* Ruddlesden-Popper Ba₂ZrO₄ in I4/mmm, no. 139, Zr self-interstitial (Zrᵢ): r²SCAN with HSE06 band edges (remark: further charges may be stable) unpaired electrons (charge +4) 0.00, unpaired electrons (charge +3) 1, unpaired electrons (charge +2) 0.00
* 2H-tungsten(IV) selenide in P6₃/mmc, no. 194, As at an interstitial site (Asᵢ): r²SCAN+rVV10 with HSE06 band edges (remark: further charges may be stable) unpaired electrons (charge +2) 1, unpaired electrons (charge 0) 1, unpaired electrons (charge -1) 0.00
* tetragonal ZnSnSb₂ (zinc tin antimonide) in I4̄2d, no. 122, Eu dopant on a Zn site (Eu_{Zn}): r²SCAN+rVV10 with HSE06 band edges unpaired electrons (charge 0) 7
* rhombohedral TeO₃ (tellurium(VI) oxide) in R3̄c, no. 167, O vacancy (V_{O}): r²SCAN with HSE06 band edges unpaired electrons (charge +2) 0.00, unpaired electrons (charge +1) 1, unpaired electrons (charge 0) 0.00, unpaired electrons (charge -1) 1
* monoclinic Mg₃TeSe₂ in Cc, no. 9, F dopant on a Se site (F_{Se}), 4a (0.39, 0.25, 0.63): r²SCAN+rVV10 with HSE06 band edges unpaired electrons (charge +1) 0.00, unpaired electrons (charge 0) 1, unpaired electrons (charge -1) 0.00
* δ′-strontium metasilicate in P2₁/c, no. 14, N dopant on an O site (N_{O}), reduced coordinates (0.32, 0.06, 0.54), position 4e: r²SCAN with HSE06 band edges unpaired electrons (charge +3) 0.00, unpaired electrons (charge +2) 1, unpaired electrons (charge +1) 0.00, unpaired electrons (charge 0) 1, unpaired electrons (charge -1) 0.00
* orthorhombic Bi₃B₅O₁₂ in Pnma, no. 62, O vacancy (V_{O}), on the 4c site with fractional coordinates (0.34, 0.25, 0.15): r²SCAN+rVV10 with HSE06 band edges unpaired electrons (charge +2) 0.00, unpaired electrons (charge 0) 0.00, unpaired electrons (charge -1) 1, unpaired electrons (charge -2) 0.00
* stibnite-type BiSbSe₃, Se self-interstitial (Seᵢ): r²SCAN+rVV10 with HSE06 band edges (remark: further charges may be stable) unpaired electrons (charge +4) 0.00, unpaired electrons (charge +3) 1, unpaired electrons (charge +2) 0.00, unpaired electrons (charge 0) 0.00, unpaired electrons (charge -2) 0.00